Calculated properties

Task: estimate the r2SCAN+rVV10 result for Mg3ZnTe4 (P1).
Answer: volume 32.0 Å³/atom

Q: What does r2SCAN+rVV10 give for a neutral antimony vacancy in LaSb₃Te₆ (P2₁/m, #11)?
A: The change of the net moment by a vacancy is 0.00 μB.